the reaction HCHO* → HCO* + H* on Rh(111) precovered with 3.0 CH2CHCH2 per nm², 1.01 nm² cell by harmonic transition-state theory on RPBE//rev-vdW-DF2 (remark: any barrier to entering the layer is left out) → base-10 logarithm of the reaction probability per incident gas molecule at 300 °C, if not blocked by the layer -4.5
polar orthorhombic (Pca21) HfO2 with Gd on 12.5% of the cation sites and compensating vacancies on 3.12% of the O sites, clamped to the polar phase's (001) plane at 0% biaxial strain, in its own lowest orientation, one quasi-random Hf28Gd4O62 cell by DFT-r2SCAN (remark: not checked against measurements) → pseudocubic lattice parameter, shortest axis 5.077 Å, bpc (apc ≤ bpc ≤ cpc) 5.134 Å, longest pseudocubic axis 5.274 Å
hydrogen-terminated Ge(001)-2×1 surface, reaction Cl(g) + H* → HCl(g) (abstraction by a radical) at a surface Ge atom, 2.56 nm² cell by HSE06-D3(BJ)//r2SCAN+rVV10 (remark: r2SCAN+rVV10 missed its lab check on barriers; no saddle was found; the barrier from the intact adsorbed state is unknown; the path is probably at a poor site) → overall activation energy, largest rise from any state to a later one, with desorption included 0.28 eV
Ru (P63/mmc), ordered alloy with Cr on 1 of 16 Ru sites, neutral Ru15Cr cell of symmetry P-6m2, in tension along [0001], other stresses relaxed by DFT-PBEsol → true axial stress σt under 1% tensile strain 5.85 GPa, true axial stress σt under 2.5% tensile strain 14.1 GPa, true axial stress σt under 5% tensile strain 26.3 GPa, true axial stress σt under 7.5% tensile strain 36.5 GPa, true axial stress σt under 8.8% tensile strain 40.8 GPa, true axial stress σt under 10% tensile strain 44.5 GPa